Task: estimate the r²SCAN+rVV10 result for the reaction O-[C4H12NSi]* + Hf(NO3)4 → O-Hf(NO3)3* + [C4H12NSi]NO3 at a full inhibitor layer of bis(dimethylamino)dimethylsilane (bound by SiMe2(NMe2)2 + H* → SiC4H12N* + C2H7N; 2.1 per nm²), less one molecule per cell, on a-SiO₂ (4.1 OH/nm²) (1.45 nm² surface unit cell) (remark: one patch of a glass that a learned potential made; the reference layer relaxed to a lower form; the slab has a lower form).
Answer: atoms-in-molecules (AIM) charge of the reacting Si atom at the transition state 3.04 e and atoms-in-molecules (AIM) charge of the reacting Hf atom at the transition state 2.72 e

Task: estimate the ωB97M-V//ωB97X-D3(BJ) result for gaseous CFBr2 (name: dibromofluoromethyl radical).
Answer: E(cation, optimized) − E(cation, neutral geometry) -0.89 eV and energy change of the anion on relaxation from the neutral geometry -1.37 eV

Q: What does transition-state theory on rev-vdW-DF2//r²SCAN+rVV10 give for the reaction Si-H* + SiCl4 → Si-SiCl3* + HCl on Si(110) slab with one H adsorbed on each Si atom of the top layer (supercell area 1.25 nm², p_gas = 10 Pa) (remark: this method missed its lab check on sticking probabilities; with estimated vibrations)?
A: The lg(r_net / s⁻¹) per site, competing pathways excluded, T = 150 °C is -27.9, the lg(r_net / s⁻¹) per site, competing pathways excluded, T = 250 °C is -22.6, the lg(r_net / s⁻¹) per site, competing pathways excluded, T = 350 °C is -18.9 and the lg(r_net / s⁻¹) per site, competing pathways excluded, T = 450 °C is -16.2.

Task: estimate the r²SCAN+rVV10 result for a wurtzite GaN(0001) film sandwiched between N-terminated NbN(111) electrodes under short-circuit conditions (abrupt monodomain MFM stack, film of 8 cation layers, rs-NbN strained to its lattice, layers numbered from tail to head of P) (remark: not checked against measurements).
Answer: average cation Bader charge in cation layer 1 1.60 e, average cation Bader charge in cation layer 2 1.62 e, average cation Bader charge in cation layer 3 1.62 e, average cation Bader charge in cation layer 4 1.62 e, average cation Bader charge in cation layer 5 1.62 e and average cation Bader charge in cation layer 6 1.62 e

Task: estimate the DFT-r2SCAN result for an O atom (bonded to 2 In and 1 Ga; 2.72 Å from the defect) at an O vacancy holding one H (charge -1; as H on metal; the missing O was bonded to 3 In and 1 Ga; nearest metals Ga at 1.4 Å, In at 2.0 Å, In at 2.5 Å, In at 3.6 Å and Ga at 3.9 Å) in amorphous In-Ga-Zn oxide (In:Ga:Zn = 3:1:1) (remark: such values missed their lab check; a learned potential made the glass; metals trap two of the electrons, and in HSE06 such forms are almost never as stable as charge +1).
Answer: nuclear quadrupole coupling constant C_Q of ¹⁷O 3.78 MHz and quadrupole asymmetry parameter η 0.37

Q: What does r²SCAN+rVV10 give for polar orthorhombic (Pca21) Hf₀.₅Zr₀.₅O₂ with Mg on 6.25% of the cation sites and compensating vacancies on 3.12% of the O sites (ε_biax = +2%, (001) film, one Hf₁₅Zr₁₅Mg₂O₆₂ SQS, monodomain, axes: 1 long, 3 along P (P = 0 in fluorite)) (remark: not checked against measurements)?
A: The elastic stiffness coefficient c44 (Voigt notation) is 73 GPa, the elastic stiffness coefficient c55 (Voigt notation) is 64 GPa and the elastic stiffness coefficient c66 (Voigt notation) is 88 GPa.

Q: What does DFT-r2SCAN give for Cu interstitial in a-W₃₆Si₁₄N₅₀ (largest interstitial voids as initial sites, relaxed, arithmetic mean over sites) (remark: this method missed its lab check; a learned potential made the glass; the glass settled further at some sites; single hops understate the barrier to diffusion)?
A: The lowest single-hop migration barrier is 0.87 eV and the solution energy at the easiest hop's saddle against bulk Cu is 1.36 eV.

Task: estimate the rev-vdW-DF2 result for CHC(CF₃)O adsorbed on the Ir (111) facet (remark: this method missed its lab check).
Answer: ΔE_form (ref. CH₄(g), H₂O(g), HF(g), H₂(g)) 4.53 eV